crystal & symmetry & system & theory & remark & result \\
\hline
AgAuCaBa & F-43m & - & PET-OMat-S (machine-learned potential) & - & lowest zone-centre optic mode frequency (negative when imaginary) 41.51 cm^-1 \\
NbAlMg2O6 & R3 & - & r²SCAN+rVV10 & - & volume per atom 10.0 Å³ per atom \\
Bi2Sn2O7 (bismuth tin oxide) & C2/m & - & DFT (PBEsol) & without LO-TO splitting & highest Γ-point phonon frequency 812 cm^-1 \\
tetragonal lead(II) titanate & - & +1.5% uniaxial strain along [110], other dimensions held & DFT (r2SCAN) & - & average nearest-neighbor distance 1.998 angstrom; minimum first-shell coordination distance d_min of Pb 2.498 angstrom; first-shell Pb bond distance (max.) 2.847 angstrom \\
Rb2CsI3 & P-3m1 & - & PBEsol0 & - & theoretical band gap E_g 5.50 eV \\
Ca2In3GaTe8 & Pm & - & DFT (r2SCAN) & without LO-TO splitting & highest Γ-point phonon frequency 216 cm^-1 \\
AuYSTe & R-3m & - & DFT (r2SCAN) & - & volume per atom 25.5 Å³ per atom \\
SrSiTeO6 & P-6c2 & - & r²SCAN+D3(BJ)-ATM & - & static relative permittivity 8.2 \\
Zr4NiCu & P4/mmm & - & DFT (LDA) & doubtful: it includes the strain energy of another functional's geometry & enthalpy of formation -0.19 eV atom⁻¹ \\
Si2MoWO10 & P-1 & - & DFT (PBEsol) & - & relative permittivity ε_r (electronic contribution, averaged over directions) 5.188; polarization-averaged long-wavelength refractive index 2.278 \\
LaScO3 & R3c & - & DFT (LDA) & doubtful: it includes the strain energy of another functional's geometry & enthalpy of formation -3.91 eV atom⁻¹ \\
Zn2LiNaCs2Se4 & C222 & - & PET-OMat-S (machine-learned potential) & - & compression modulus 21 GPa \\